compound & symmetry & functional & calculated E$_{gap}$ [eV] \\
\hline
tricalcium diarsenide (Ca$_3$As$_2$) & P6$_3$/mmc & TASK & 2.72 \\
Cu2RhAl3 & P4/mmm & v2-sregTM & 0.00 \\